{"compound": "RhPdIn2", "space_group": "P4/mmm", "system": "Sn_{In} center, 1/16 substitution", "method": "r²SCAN", "near-Fermi-level density of states (DOS, window half-width ≈ 0.4 eV) [states/eV per atom]": 0.439}
{"compound": "Sc2Pd2Sn", "space_group": "P4/mbm", "system": "(100) surface, 15.0 Å film", "method": "MS1", "near-Fermi-level density of states (DOS, window half-width ≈ 0.2 eV) [states/eV per atom]": 0.484}